- diffusive transport of aluminum along the Σ3[1-10](112) symmetric tilt GB in molybdenum (bcc): RPBE (remark: the same calculation in r2SCAN missed its lab check) Q ∥ [1-10] (incl. any defect formation) 3.70 eV, Q ∥ [11-1] (incl. any defect formation) 3.48 eV, change in diffusion activation energy from bulk to boundary (direction of lowest activation energy) -0.50 eV, activation enthalpy of s·δ·D_gb relative to volume diffusion, lowest-energy direction -0.52 eV
- low quartz (silicon(IV) oxide), Sn-H pair (Sn_Si–H_i), net spin moment: 0 μB for charge +1, 1 μB for charge 0: DD-r2SCAN (remark: one vibration describes it poorly; such values missed their lab check) S (q = +1, from the q = 0 geometry) 94, effective phonon energy ħΩ in charge state +1, along the +1/0 configuration coordinate 22 meV, S (q = 0, from the q = +1 geometry) 75, effective phonon energy ħΩ in charge state 0, along the +1/0 configuration coordinate 26 meV, FWHM at 0 K of the luminescence from hole capture by a centre of charge 0 0.60 eV
- ferroelectric orthorhombic hafnium(IV) oxide, C-Mg pair (C_O–Mg_Hf), charge +4, at a 4-fold site of O, C1 symmetry, atom: the defect's C, with 3 O, 1 Mg and 1 Hf as neighbours: DFT-r2SCAN Einstein wavenumber ν̃_E in the stiffest direction with the remaining atoms held fixed 1281 1/cm, ν̃_E (intermediate-stiffness axis, all other atoms fixed) 1194 1/cm, ν̃_E (softest axis, all other atoms fixed) 774 1/cm
- θ-Al2O3 (space group C2/m), N on O's site next to a vacancy of Al, charge 0, spin 1, on the Al site with 4 O at a mean 1.77 Å and the O site with 3 Al at a mean 1.83 Å, about Cs symmetry: DD-PBE0 on HSE06 geometries (remark: such values missed their lab check; not corrected for spin contamination) ZFS parameter D (spin-spin only) 43647 MHz, magnitude of the spin-spin contribution to the fine-structure parameter E 282 MHz
- 4H-SiC(0001) with every top-layer Si capped by one H, reaction Si-H* + SiH3(NiPr2) → Si-SiH3* + HNiPr2 (ligand exchange on a hydrogen-ended surface), cell area 0.98 nm²: r2SCAN+rVV10 (remark: on the hexagonally stacked one of this polytype's two terraces) vacuum-referenced highest occupied level of the unreacted slab -6.13 eV, vacuum-referenced LUMO level of the slab prior to the reaction -3.29 eV, position of the slab's highest filled level on the vacuum scale following the reaction and release of any volatile product -6.13 eV, energy of the slab's lowest unoccupied state relative to the vacuum level after reaction and removal of any gas-phase product -3.29 eV
- gaseous Ge(SiH3)2, name: bis(silyl)germanium: binary-encounter-Bethe (BEB) theory on G0W0 levels//ωB97X-D3(BJ) (remark: not checked against measurements) total electron-impact ionization cross section at 10 eV 0.528 Å², total electron-impact ionization cross section at 12 eV 1.59 Å², total electron-impact ionization cross section at 15 eV 3.99 Å², total electron-impact ionization cross section at 20 eV 7.75 Å², total electron-impact ionization cross section at 30 eV 12.1 Å², total electron-impact ionization cross section at 50 eV 14.2 Å²
- one N2 molecule on free-standing pristine monolayer InSe: HSE06-D3(BJ) on r2SCAN+rVV10 geometries (remark: r2SCAN+rVV10 missed its lab check on the few such cases measured; bonds of the sheet break open; partly strain, at r2SCAN+rVV10's lattice constant) saddle-point energy for passage through the sheet, referenced to the gas phase 3.55 eV, energy difference between the permeation transition state and the physisorbed state 3.68 eV, height of the highest peak of the crossing energy profile above the well within the opening 0.94 eV
- monoclinic zirconium(IV) oxide, Ge-Mg pair (Ge_Zr–Mg_Zr), charge -1, spin 1/2, about C1 symmetry, nucleus: Mg with 6 O at 2.07 to 2.32 Å, part of the defect, 2.91 Å from the atom with the most spin: DFT-HSE06 (remark: this charge is never the stable one; the isotropic part lacks core polarization) ²⁵Mg Fermi contact term a_iso 0.22 MHz, anisotropic ²⁵Mg hyperfine coupling constant b (A∥ = a + 2b) -0.17 MHz
- aluminium nitride, B-C pair (B_Al–C_N), defect charge -1, Cs point symmetry: DFT-r2SCAN B–C bond length at the defect 1.629 Å, total spin magnetic moment 0 Bohr magnetons
- monoclinic indium gallium zinc oxide (space group P2/m, No. 10), Li-F pair (Li_Zn–F_i), no cation disorder, net spin moment per supercell 4 μB in charge state +2 and 3 μB in charge state +1: DFT-HSE06 (remark: the same atoms are lower as another defect; from an extrapolated curve; such values missed their lab check) reorganisation energy λ for q = +2, starting at the q = +1 equilibrium geometry 0.79 eV, S (q = +2, from the q = +1 geometry) 26
- Si(110) covered with hydrogen except at the reacting site, band of the umbrella of GeH3 bonded to Ge (2 modes per cell) at the reacting site after the step Ge2H6(g) → GeH3* + GeH3* (at two bonded surface atoms (bare Ge and bare Ge)), 1.3 nm² surface cell: r2SCAN+rVV10 (remark: not checked against measurements; the product may have lower forms) infrared intensity per cell for polarization perpendicular to the surface 140 km/mol